We ran DFT-PBEsol on rutile O₂Sn (P4₂/mnm) (+0.75% (100) biaxial strain) and found that its energy relative to the unstrained cell is 1.014 meV/atom and its mean in-plane stress, positive in tension is 1.913 GPa.

When tetragonal ordered Sn₀.₅Ge₀.₅O₂ (I-4m2) (+2% (001) biaxial strain) is calculated with DFT-PBEsol, the energy relative to the unstrained cell is 6.596 meV/atom and the mean in-plane stress, positive in tension is 4.501 GPa.

When rutile O₂Ru ((110) plane strained biaxially by +3%, remaining dimensions unchanged) is calculated with GFN1-xTB (tight binding), the energy relative to the unstrained cell is 22.82 meV/atom and the mean in-plane stress, positive in tension is 10.47 GPa.

When monoclinic Si (C2/m) ([100] axis strained uniaxially by -1%) is calculated with DFT-PBEsol, the energy relative to the unstrained cell is 0.764 meV/atom and the uniaxial stress, positive in tension is -1.134 GPa.

When monoclinic ordered Cd₀.₂₅Zn₀.₇₅WO₄ (P2) ((100) plane strained biaxially by +2%, remaining dimensions unchanged) is calculated with PET-MAD-S 1.6 (machine-learned potential), the energy relative to the unstrained cell is 7.603 meV/atom and the mean in-plane stress, positive in tension is 4.881 GPa.

We ran SCAN+rVV10 on half-Heusler RhSbZr (+0.5% (110) biaxial strain) and found that its energy relative to the unstrained cell is 0.824 meV/atom and its mean in-plane stress, positive in tension is 1.410 GPa.

When tetragonal MgSe (P4₂/mnm) (-0.8% (100) biaxial strain) is calculated with DFT-r2SCAN, the energy relative to the unstrained cell is 0.281 meV/atom and the mean in-plane stress, positive in tension is -0.204 GPa.

When monoclinic ordered In₂Se₂.₅S₀.₅ (Cm) ([010] axis strained uniaxially by -2.4%) is calculated with DFT (LDA), the energy relative to the unstrained cell is 3.907 meV/atom and the uniaxial stress, positive in tension is -2.223 GPa.

When AlBN2 (Pm) (-1.5% biaxial strain in the (100) plane) is calculated with DFT (LDA), the energy relative to the unstrained cell is 4.477 meV/atom and the mean in-plane stress, positive in tension is -5.133 GPa.

We ran PET-MAD-S 1.6 (machine-learned potential) on hexagonal H₆HfK₂ (P-62m) (+1% (0001) biaxial strain) and found that its energy relative to the unstrained cell is 0.711 meV/atom and its mean in-plane stress, positive in tension is 0.908 GPa.

When AgNCO (Cmcm) (+2% biaxial strain in the (100) plane) is calculated with MACE-MPA-0+D3(BJ) (machine-learned potential) (remark: doubtful: it relaxed to a cell whose proportions differ from the given one's by over 8%), the energy relative to the unstrained cell is 2.723 meV/atom and the mean in-plane stress, positive in tension is 1.419 GPa.

We ran PET-OMat-S+D3(BJ) (machine-learned potential) on rhombohedral S₂W ([1-100], [11-20] shear strain component = +1.5%) and found that its energy relative to the unstrained cell is 1.158 meV/atom and its shear stress is 1.402 GPa.